Calculated properties

compound  space group  case  functional  remark  result
monoclinic zirconium oxide  -  diffusion of oxygen-site nitrogen via oxygen vacancies, singly positive  RPA+ on r2SCAN's orbitals  this method missed its lab check  migration energy barrier E$_m$ within the (1 0 0) plane 2.16 eV
calcium titanium oxide Ca$_3$Ti$_2$O$_7$  I4/mmm  (001)-oriented surface, terminated by O over Ca  r²SCAN  -  E$_{surf}$ 1.1 J m⁻²
sodium samarium bromide Na$_3$SmBr$_6$  R$\bar{3}$  sodium self-interstitial, in the growth regime where the defect forms most readily  r2SCAN+rVV10 with HSE06 band edges  further charges may be stable  ΔH$_f$ (E$_F$ = E$_{VBM}$ + E$_g$/2) -1.06 eV
tetragonal spinel LiZnNbO4  P4322  (110) surface, ending in half a plane of Zn over Li2O2  r²SCAN  -  E$_{surf}$ 0.9 J m⁻²
Na$_2$Pr$_4$O$_2$Cl$_9$(100) surface  P2$_1$/m  terminated by 4 Cl over 2 Na, from the bulk band edges  r²SCAN  4f levels left out  E$_{vac}$ − E$_{VBM}$ 3.2 eV
CdZnS2  P-4m2  interstitial S  r2SCAN with HSE06 band edges  -  transition level ε(+/0) measured from the VBM 0.52 eV; transition level ε(+/0) measured down from the CBM 2.02 eV
antifluorite magnesium methanide(331) surface  -  terminated by Mg over C  r²SCAN  -  out-of-plane displacement of outer magnesium atoms (positive away from the slab centre) -0.03 Å
barium copper silver phosphide BaCu$_5$AgP$_2$  P4/mmm  (101)-oriented surface, terminated by Cu over Ag  r²SCAN  -  electron work function 4.3 eV
magnesium tantalum iridium antimonide MgTa$_2$Ir$_3$Sb$_3$  Cc  germanium on the antimony site, 4a position (0.25, 0.25, 0.26), optimal growth conditions for forming this defect  r2SCAN with HSE06 band edges  -  ΔH$_f$ (E$_F$ = E$_{VBM}$ + E$_g$/2) 0.12 eV
La(CN2)F  Cmcm  La vacancy, in equilibrium with the phases into which the crystal would decompose  r2SCAN with HSE06 band edges  further charges may be stable  ΔH$_f$ (E$_F$ = E$_{VBM}$ + E$_g$/2) 6.33 eV
europium gold silicide EuAu$_2$Si$_2$  I4/mmm  (101)-oriented surface, terminated by half a layer of Eu over Au  r²SCAN  -  out-of-plane displacement of outer europium atoms (positive away from the slab centre) -0.14 Å
Ti$_2$S$_3$ (titanium sesquisulfide)  C2/m  (10$\bar{1}$)-oriented surface, terminated by Ti$_2$S$_3$ over Ti$_2$S$_3$  r²SCAN  -  isotropic surface stress f (tensile positive) 1.4 N/m
CdSiAs1.5P0.5  I-42d  random alloy  r²SCAN  -  volume per atom 23 Å3/atom
intermetallic Sc$_4$IrZnGa$_2$(0001) surface  R$\bar{3}$m  terminated by half a layer of Zn over Sc  r²SCAN  -  E$_{surf}$ 1.4 J m⁻²
molybdenite (molybdenum(IV) sulfide)  P6$_3$/mmc  silicon on the molybdenum site  HSE  -  E$_{ZPL}$ (hole capture, initial charge -2) 0.84 eV; Franck–Condon relaxation energy on hole trapping by the -2 charge state 0.06 eV; peak photon energy emitted if hole capture by the -2 charge state is radiative 0.78 eV; free-to-bound emission linewidth at 300 K (hole capture in charge state -2) 0.13 eV
Mg3WN4  Pmn21  Mg on W's site  r2SCAN with HSE06 band edges  -  unpaired-electron count n$_{unp}$ at a net charge of +3 1; unpaired-electron count n$_{unp}$ at a net charge of +2 0.00; unpaired-electron count n$_{unp}$ at a net charge of +1 3; unpaired-electron count n$_{unp}$ at a net charge of 0 0.00; unpaired-electron count n$_{unp}$ at a net charge of -1 3; unpaired-electron count n$_{unp}$ at a net charge of -2 2